First-principles data

* AgAs2Y [P4/nmm, tetragonal]: r2SCAN unscreened Drude plasma energy 4.96 eV, unscreened plasma energy (minimum over polarisation directions) 1.14 eV, lowest volume plasmon energy E_p 15.12 eV, fraction of incident sunlight absorbed by an opaque specimen 46 %, fraction of daylight transmitted by a 10-nm-thick film 34 %, width of the hyperbolic frequency range 1.05 eV
* B4CrMg [P6/mmm, hexagonal]: r2SCAN unscreened Drude plasma energy 3.34 eV, fraction of incident sunlight absorbed by an opaque specimen 51 %, fraction of daylight transmitted by a 10-nm-thick film 32 %, ⟨ε_2^inter⟩ (800–2500 nm) 18
* PdPtSr2 [P21/m, monoclinic]: r2SCAN unscreened Drude plasma energy 1.89 eV, unscreened plasma energy (minimum over polarisation directions) 1.53 eV, lowest volume plasmon energy E_p 6.60 eV, fraction of incident sunlight absorbed by an opaque specimen 53 %, fraction of daylight transmitted by a 10-nm-thick film 38 %, width of the hyperbolic frequency range 0.00 eV
* Rh2Si2Yb [I4/mmm, tetragonal]: r2SCAN unscreened Drude plasma energy 3.99 eV, unscreened plasma energy (minimum over polarisation directions) 3.54 eV, lowest volume plasmon energy E_p 16.94 eV, −ε′/ε″ (633 nm) 0.10, fraction of incident sunlight absorbed by an opaque specimen 41 %, fraction of daylight transmitted by a 10-nm-thick film 30 %
* Ba3Pd2Pt7 [R-3m, rhombohedral]: r2SCAN unscreened Drude plasma energy 2.85 eV, unscreened plasma energy (minimum over polarisation directions) 1.29 eV, lowest volume plasmon energy E_p 11.46 eV, −ε′/ε″ (633 nm) 0.02, fraction of incident sunlight absorbed by an opaque specimen 43 %, fraction of daylight transmitted by a 10-nm-thick film 22 %
* V [Fddd, orthorhombic]: r2SCAN unscreened Drude plasma energy 6.70 eV, unscreened plasma energy (minimum over polarisation directions) 5.59 eV, lowest volume plasmon energy E_p 11.84 eV, −ε′/ε″ (633 nm) 0.12, fraction of incident sunlight absorbed by an opaque specimen 35 %, fraction of daylight transmitted by a 10-nm-thick film 16 % [expt.: V (Im-3m): plasma energy 4.92 eV (from infrared Drude fit, optical)]
* Au3Ba2Ge4Pd [P-4m2, tetragonal]: r2SCAN unscreened Drude plasma energy 4.55 eV, unscreened plasma energy (minimum over polarisation directions) 2.84 eV, lowest volume plasmon energy E_p 12.06 eV, −ε′/ε″ (633 nm) 0.25, fraction of incident sunlight absorbed by an opaque specimen 40 %, fraction of daylight transmitted by a 10-nm-thick film 35 %
* CaZrTiIr2 [I-4m2]: r2SCAN unscreened Drude plasma energy 3.56 eV, unscreened plasma energy (minimum over polarisation directions) 3.17 eV, lowest volume plasmon energy E_p 10.92 eV, fraction of incident sunlight absorbed by an opaque specimen 51 %, fraction of daylight transmitted by a 10-nm-thick film 31 %, width of the hyperbolic frequency range 0.00 eV
* Sr4Au2O [I4/mmm]: r2SCAN unscreened Drude plasma energy 2.97 eV, unscreened plasma energy (minimum over polarisation directions) 2.02 eV, lowest volume plasmon energy E_p 2.92 eV, width of the transparent region above the plasmon frequency 0.23 eV, −ε′/ε″ (633 nm) 1.0, fraction of incident sunlight absorbed by an opaque specimen 43 %
* RhPdPt [Pmmn]: r2SCAN unscreened Drude plasma energy 6.36 eV, unscreened plasma energy (minimum over polarisation directions) 5.65 eV, −ε′/ε″ (633 nm) 1.3, fraction of incident sunlight absorbed by an opaque specimen 18 %, fraction of daylight transmitted by a 10-nm-thick film 16 %, width of the hyperbolic frequency range 0.00 eV
* Ge2LaMgPd2 [P-3m1, trigonal]: r2SCAN unscreened Drude plasma energy 5.08 eV, unscreened plasma energy (minimum over polarisation directions) 4.17 eV, lowest volume plasmon energy E_p 14.37 eV, −ε′/ε″ (633 nm) 0.17, fraction of incident sunlight absorbed by an opaque specimen 44 %, fraction of daylight transmitted by a 10-nm-thick film 45 %
* AuIn2Na [Cmcm, orthorhombic]: r2SCAN unscreened Drude plasma energy 4.93 eV, unscreened plasma energy (minimum over polarisation directions) 3.82 eV, lowest volume plasmon energy E_p 10.96 eV, −ε′/ε″ (633 nm) 0.45, fraction of incident sunlight absorbed by an opaque specimen 34 %, fraction of daylight transmitted by a 10-nm-thick film 23 %
* MnRh2Si [P4/mmm, tetragonal]: r2SCAN unscreened Drude plasma energy 3.31 eV, unscreened plasma energy (minimum over polarisation directions) 2.82 eV, lowest volume plasmon energy E_p 18.54 eV, fraction of incident sunlight absorbed by an opaque specimen 49 %, fraction of daylight transmitted by a 10-nm-thick film 31 %, width of the hyperbolic frequency range 0.00 eV
* Ba2InPd4Sn3 [P-4m2, tetragonal]: r2SCAN unscreened Drude plasma energy 4.16 eV, unscreened plasma energy (minimum over polarisation directions) 3.43 eV, lowest volume plasmon energy E_p 10.99 eV, −ε′/ε″ (633 nm) 1.0, fraction of incident sunlight absorbed by an opaque specimen 36 %, fraction of daylight transmitted by a 10-nm-thick film 45 %
* AuS6Ti3 [R-3, rhombohedral]: r2SCAN unscreened Drude plasma energy 2.15 eV, unscreened plasma energy (minimum over polarisation directions) 1.37 eV, lowest volume plasmon energy E_p 20.02 eV, fraction of incident sunlight absorbed by an opaque specimen 62 %, fraction of daylight transmitted by a 10-nm-thick film 41 %, width of the hyperbolic frequency range 0.00 eV
* CS5Zr4 [C2/m, monoclinic]: r2SCAN unscreened Drude plasma energy 3.15 eV, unscreened plasma energy (minimum over polarisation directions) 2.07 eV, lowest volume plasmon energy E_p 1.20 eV, width of the transparent region above the plasmon frequency 0.31 eV, fraction of incident sunlight absorbed by an opaque specimen 62 %, fraction of daylight transmitted by a 10-nm-thick film 36 %
* GaRh4Si3 [R3, rhombohedral]: r2SCAN unscreened Drude plasma energy 3.02 eV, lowest volume plasmon energy E_p 21.35 eV, fraction of incident sunlight absorbed by an opaque specimen 54 %, fraction of daylight transmitted by a 10-nm-thick film 28 %, width of the hyperbolic frequency range 0.00 eV, ⟨ε_2^inter⟩ (800–2500 nm) 19
* GdRhPt [Imma]: r2SCAN unscreened Drude plasma energy 4.04 eV, unscreened plasma energy (minimum over polarisation directions) 3.92 eV, −ε′/ε″ (633 nm) 0.13, fraction of incident sunlight absorbed by an opaque specimen 38 %, fraction of daylight transmitted by a 10-nm-thick film 17 %, width of the hyperbolic frequency range 0.00 eV
* MgRh4Ga3 [R-3m]: r2SCAN unscreened Drude plasma energy 4.71 eV, unscreened plasma energy (minimum over polarisation directions) 4.58 eV, lowest volume plasmon energy E_p 19.54 eV, fraction of incident sunlight absorbed by an opaque specimen 47 %, fraction of daylight transmitted by a 10-nm-thick film 26 %, width of the hyperbolic frequency range 0.00 eV
* La2PdPt3Sn2 [P3m1, trigonal]: r2SCAN unscreened Drude plasma energy 4.98 eV, unscreened plasma energy (minimum over polarisation directions) 3.83 eV, lowest volume plasmon energy E_p 12.43 eV, −ε′/ε″ (633 nm) 0.11, fraction of incident sunlight absorbed by an opaque specimen 44 %, fraction of daylight transmitted by a 10-nm-thick film 44 %
* PS2Se3Sn6 [C2/m, monoclinic]: r2SCAN+rVV10 unscreened Drude plasma energy 3.84 eV, unscreened plasma energy (minimum over polarisation directions) 3.62 eV, lowest volume plasmon energy E_p 16.02 eV, fraction of incident sunlight absorbed by an opaque specimen 44 %, fraction of daylight transmitted by a 10-nm-thick film 10 %, width of the hyperbolic frequency range 0.00 eV
* As3Zr4 [I-43d, cubic]: r2SCAN unscreened Drude plasma energy 3.00 eV, lowest volume plasmon energy E_p 18.63 eV, −ε′/ε″ (633 nm) 0.17, fraction of incident sunlight absorbed by an opaque specimen 45 %, fraction of daylight transmitted by a 10-nm-thick film 31 %, ⟨ε_2^inter⟩ (800–2500 nm) 36
* Pd3Sr3Zn [Cmcm, orthorhombic]: r2SCAN unscreened Drude plasma energy 3.20 eV, unscreened plasma energy (minimum over polarisation directions) 2.99 eV, lowest volume plasmon energy E_p 7.10 eV, −ε′/ε″ (633 nm) 0.31, fraction of incident sunlight absorbed by an opaque specimen 42 %, fraction of daylight transmitted by a 10-nm-thick film 43 %
* In4Mg3Rh [I4/mmm, tetragonal]: r2SCAN unscreened Drude plasma energy 6.14 eV, unscreened plasma energy (minimum over polarisation directions) 4.41 eV, lowest volume plasmon energy E_p 12.19 eV, −ε′/ε″ (633 nm) 0.49, fraction of incident sunlight absorbed by an opaque specimen 28 %, fraction of daylight transmitted by a 10-nm-thick film 18 %